DFT results

compound; space group; functional; density of states at the Fermi level [per eV per atom]
MgIr2Ga; P4/mmm; DFT-r2SCAN; 0.22
La8Ge5S; I-4; DFT-r2SCAN; 0.70
Mg4Au5Ga; P4/mmm; DFT-r2SCAN; 0.28
Ni2RhIr; I-4m2; DFT-r2SCAN; 1.12